Calculated properties

Task: estimate the RPBE ΔSCF on r²SCAN+rVV10 geometries result for an F atom (bonded to B; one of 2 alike) of intact adsorbed BF3 on Ru(0001), with a quarter layer of O in hcp hollows (2×2) (coverage 0.99 per nm²) (remark: its lab check passed, but had no case like this).
Answer: F 1s BE (vs. EF, one-point calibration to experiment) 685.26 eV

Task: estimate the PBEsol ΔSCF on r²SCAN+rVV10 geometries result for an F atom (bonded to Si of the surface) of reacted SiF4 (split into F3Si (on O) and F (on Si)) on dehydrated a-SiO2 (strained, exposed Si sites, 1.4 free OH nm⁻²) (coverage 0.69 per nm²) (remark: its lab check passed, but had no case like this; one small patch, and a learned potential made the glass; the surface is metastable, as it has a lower form; other products may be lower).
Answer: F 1s core-level binding energy (CLBE, from the surface's pre-adsorption vacuum level, aligned to one measured peak) 692.71 eV

Task: estimate the RPBE ΔSCF on r²SCAN+rVV10 geometries result for an F atom (bonded to Si) of intact adsorbed SiF4 on adsorbate-free Mo (110) facet (coverage 0.89 per nm²) (remark: its lab check passed, but had no case like this; at best metastable, as a reacted form is lower).
Answer: F 1s BE (vs. EF, one-point calibration to experiment) 685.84 eV

Q: What does r²SCAN ΔSCF on HSE06 geometries give for an added F atom (bonded to 1 Si at 1.59 Å; 0.3 Å into the amorphous SiO2 from the interface) at a Si dangling bond (backed by two Si and one O) with added F (charge 0; 0.2 Å into the Si from the interface) in a stack of SiO2 on Si(001) (model 3) (remark: atoms' shifts narrowly missed their lab check; one small model of the interface)?
A: The depth of the F 1s core level below the Si valence band maximum, calibrated using one measured XPS peak is 685.52 eV.

Task: estimate the RPBE ΔSCF on r²SCAN+rVV10 geometries result for an F atom (bonded to C; F-C 1.35 Å; one of 4 alike) of intact adsorbed hexafluorobutadiene on bare Rh(111) (coverage 1.01 per nm²) (remark: its lab check passed, but had no case like this).
Answer: F 1s BE (vs. EF, one-point calibration to experiment) 685.41 eV

Task: estimate the PBEsol ΔSCF on r²SCAN+rVV10 geometries result for an F atom (bonded to B; one of 3 alike) of gaseous boron trifluoride (BF3) (isolated molecule).
Answer: F 1s photoelectron peak position on a vacuum-referenced binding-energy scale calibrated with one experimental line 694.79 eV and F 1s XPS chemical shift referenced to the F atom bonded to H in the free HF molecule 0.48 eV

Task: estimate the r²SCAN ΔSCF on r²SCAN+rVV10 geometries result for an F atom (bonded to P) of intact adsorbed PF5 on hydroxylated alpha-phase Al2O3 (0001) with 15.3 × 10¹⁴ bridging OH groups per cm² (coverage 0.73 per nm²) (remark: its lab check passed, but had no case like this; at best metastable, as a reacted form is lower; a bond of the surface opens).
Answer: F 1s core-level binding energy (CLBE, from the surface's pre-adsorption vacuum level, aligned to one measured peak) 690.89 eV

Task: estimate the HSE06 ΔSCF on r²SCAN+rVV10 geometries result for an F atom (bonded to C; one of 2 alike) of gaseous difluorocarbene (CF2) (isolated molecule).
Answer: F 1s photoelectron peak position on a vacuum-referenced binding-energy scale calibrated with one experimental line 695.46 eV and F 1s XPS chemical shift referenced to the F atom bonded to H in the free HF molecule 1.15 eV

Q: What does r²SCAN ΔSCF on r²SCAN+rVV10 geometries give for an F atom (bonded to N; one of 3 alike) of intact adsorbed NF3 on bare TiSi2 (001) substrate (C54 phase) (coverage 0.64 per nm²) (remark: its lab check passed, but had no case like this; the thin slab distorts; the surface is metastable, as it has a lower form; at best metastable, as a reacted form is lower)?
A: The F 1s BE (vs. EF, one-point calibration to experiment) is 686.74 eV.

Task: estimate the RPBE ΔSCF on r²SCAN+rVV10 geometries result for an F atom (bonded to 3 Cu of the surface) of adsorbed atomic F on adsorbate-free Cu (111) facet (coverage 1.14 per nm²) (remark: its lab check passed, but had no case like this).
Answer: F 1s BE (vs. EF, one-point calibration to experiment) 683.08 eV

Task: estimate the RPBE ΔSCF on r²SCAN+rVV10 geometries result for an F atom (bonded to C; one of 6 alike) of intact adsorbed hexafluoroacetylacetone (enol) on bare NiAl(110) (coverage 1.08 per nm²) (remark: its lab check passed, but had no case like this).
Answer: F 1s BE (vs. EF, one-point calibration to experiment) 687.46 eV

Task: estimate the PBEsol ΔSCF on r²SCAN+rVV10 geometries result for a surface F atom (bonded to Al of the adsorbate; 0.7 Å below the adsorbate-free surface's top heavy atom) beside reacted AlCl3 (split into AlCl2F (with F from the slab, on F) and Cl (on Si)) on F–Si(100)(2×1) with one Si–F bond per dimer atom (coverage 0.85 per nm²) (remark: its lab check passed, but had no case like this; other products may be lower).
Answer: F 1s core-level binding energy (CLBE, from the surface's pre-adsorption vacuum level, aligned to one measured peak) 690.98 eV

Q: What does HSE06 ΔSCF on r²SCAN+rVV10 geometries give for an F atom (bonded to C; one of 4 alike) of gaseous tetrafluoroethylene (C2F4) (isolated molecule)?
A: The F 1s photoelectron peak position on a vacuum-referenced binding-energy scale calibrated with one experimental line is 694.91 eV and the F 1s XPS chemical shift referenced to the F atom bonded to H in the free HF molecule is 0.60 eV.

Task: estimate the RPBE ΔSCF on r²SCAN+rVV10 geometries result for an F atom (bonded to Ti of the surface; one of 2 alike) of reacted XeF2 (split into Xe (on Ti) and 2 × F (on Ti)) on bare TiN(100) surface (coverage 0.86 per nm²) (remark: its lab check passed, but had no case like this; other products may be lower).
Answer: F 1s BE (vs. EF, one-point calibration to experiment) 683.92 eV

Q: What does PBEsol ΔSCF on r²SCAN+rVV10 geometries give for an F atom (bonded to Si of the surface; one of 3 alike) of reacted ClF3 (split into Cl (on Si) and 3 × F (on Si)) on clean NiSi(010) (Pnma setting, b the shortest axis) (coverage 0.89 per nm²) (remark: its lab check passed, but had no case like this; the thin slab distorts; the surface is metastable, as it has a lower form; other products may be lower)?
A: The F 1s BE (vs. EF, one-point calibration to experiment) is 684.85 eV.

Task: estimate the HSE06 ΔSCF on r²SCAN+rVV10 geometries result for a surface F atom (bonded to H and Al; donating an H bond to Cl; level with the adsorbate-free surface's top heavy atom) beside reacted HCl (split into Cl (on Al) and H (on F)) on AlN(0001), with three F for every four top Al atoms (coverage 1.00 per nm²) (remark: its lab check passed, but had no case like this; the slab has an unscreened polarization field; the slab's own field lowers the top's lines by roughly 0.55 eV against the substrate's; other products may be lower).
Answer: F 1s core-level binding energy (CLBE, from the surface's pre-adsorption vacuum level, aligned to one measured peak) 693.40 eV

Task: estimate the r²SCAN ΔSCF on r²SCAN+rVV10 geometries result for an F atom (in F3Si; bonded to Si; one of 2 alike) of reacted SiF4 (split into F3Si (on O and Zr) and F (on Zr)) on bare (-111) surface of monoclinic ZrO2 (coverage 0.75 per nm²) (remark: its lab check passed, but had no case like this; other products may be lower).
Answer: F 1s core-level binding energy (CLBE, from the surface's pre-adsorption vacuum level, aligned to one measured peak) 692.56 eV

Q: What does HSE06 ΔSCF on r²SCAN+rVV10 geometries give for an F atom (in CF; bonded to C) of reacted CF2 (split into CF (on Ga and O) and F (on Ga and Zn)) on bare amorphous InGaZnO4 (coverage 0.86 per nm²) (remark: its lab check passed, but had no case like this; one small patch, and a learned potential made the glass; other products may be lower; less sure, as electrons probably drifted into a level that the hole pulls down)?
A: The F 1s core-level binding energy (CLBE, from the surface's pre-adsorption vacuum level, aligned to one measured peak) is 694.16 eV.

Q: What does HSE06 ΔSCF on r²SCAN+rVV10 geometries give for an F atom (in C4F5; bonded to C; F-C 1.31 Å; one of 2 alike) of reacted hexafluorobutadiene (split into C4F5 (on N) and F (on Si)) on amorphous Si3N4 with 4.3 NH2 and 4.3 NH per nm² (coverage 0.86 per nm²) (remark: its lab check passed, but had no case like this; one small patch, and a learned potential made the glass; the surface is metastable, as it has a lower form; other products may be lower)?
A: The F 1s core-level binding energy (CLBE, from the surface's pre-adsorption vacuum level, aligned to one measured peak) is 692.54 eV.

Task: estimate the PBEsol ΔSCF on r²SCAN+rVV10 geometries result for an F atom (in CF2; bonded to C; one of 2 alike) of reacted CF3 (split into CF2 (on Co and Si) and F (on Si)) on Si-terminated bare CoSi2(111) surface (outermost trilayer Si-Co-Si) (coverage 0.91 per nm²) (remark: its lab check passed, but had no case like this; other products may be lower).
Answer: F 1s BE (vs. EF, one-point calibration to experiment) 685.70 eV

Q: What does PBEsol ΔSCF on r²SCAN+rVV10 geometries give for an F atom (in C2F3O2; bonded to C; one of 3 alike) of reacted CF3COOH (split into C2F3O2 (on Hf) and H (on O)) on hydroxylated m-HfO2(-111) slab with 2.3 singly coordinated and 2.3 bridge-bonded OH groups per nm² of surface (coverage 0.76 per nm²) (remark: its lab check passed, but had no case like this; other products may be lower)?
A: The F 1s core-level binding energy (CLBE, from the surface's pre-adsorption vacuum level, aligned to one measured peak) is 693.47 eV.

Q: What does r²SCAN ΔSCF on r²SCAN+rVV10 geometries give for an F atom (bonded to 2 Al of the surface) of the adsorbed product of the step MoF6 → MoF5* + F* on adsorbate-free Al (111) facet (coverage 0.91 per nm²) (remark: its lab check passed, but had no case like this; the product may have lower forms)?
A: The F 1s BE (vs. EF, one-point calibration to experiment) is 686.11 eV.

Task: estimate the HSE06 ΔSCF on r²SCAN+rVV10 geometries result for an F atom (in C4F6; bonded to C; F-C 1.34 Å; one of 3 alike) of reacted hexafluorobutadiene (inserted into a surface Ge-Si bond) on (2×1)-reconstructed Si0.5Ge0.5(100) with each dimer atom capped by a single H (coverage 0.82 per nm²) (remark: its lab check passed, but had no case like this; one random arrangement of the alloy; other products may be lower).
Answer: F 1s core-level binding energy (CLBE, from the surface's pre-adsorption vacuum level, aligned to one measured peak) 691.97 eV

Task: estimate the RPBE ΔSCF on r²SCAN+rVV10 geometries result for an F atom (in CF; bonded to C) of reacted CF2 (split into CF (on Ru) and F (on Al)) on bare RuAl(110) surface (coverage 1.00 per nm²) (remark: its lab check passed, but had no case like this; other products may be lower).
Answer: F 1s BE (vs. EF, one-point calibration to experiment) 685.90 eV

Task: estimate the RPBE ΔSCF on r²SCAN+rVV10 geometries result for an F atom (bonded to C; one of 2 alike) of gaseous carbonyl fluoride (COF2) (isolated molecule).
Answer: F 1s photoelectron peak position on a vacuum-referenced binding-energy scale calibrated with one experimental line 695.32 eV and F 1s XPS chemical shift referenced to the F atom bonded to H in the free HF molecule 1.01 eV

Q: What does RPBE ΔSCF on r²SCAN+rVV10 geometries give for an F atom (bonded to 3 W of the surface; one of 2 alike) of reacted SF6 (split into FS (on W) and 5 × F (on W)) on adsorbate-free W (110) facet (coverage 0.88 per nm²) (remark: its lab check passed, but had no case like this; other products may be lower)?
A: The F 1s BE (vs. EF, one-point calibration to experiment) is 684.62 eV.

Task: estimate the PBEsol ΔSCF on r²SCAN+rVV10 geometries result for an F atom (bonded to Br; F-Br 1.74 Å) of gaseous bromine trifluoride (BrF3) (isolated molecule).
Answer: F 1s photoelectron peak position on a vacuum-referenced binding-energy scale calibrated with one experimental line 693.80 eV and F 1s XPS chemical shift referenced to the F atom bonded to H in the free HF molecule -0.51 eV

Task: estimate the PBEsol ΔSCF on r²SCAN+rVV10 geometries result for an F atom (bonded to Hf; accepting an H bond from O; one of 3 alike) of intact adsorbed HfF4 on 4H-SiC(0001) with each outermost Si capped by one OH (coverage 1.02 per nm²) (remark: its lab check passed, but had no case like this; an idealized termination).
Answer: F 1s core-level binding energy (CLBE, from the surface's pre-adsorption vacuum level, aligned to one measured peak) 689.23 eV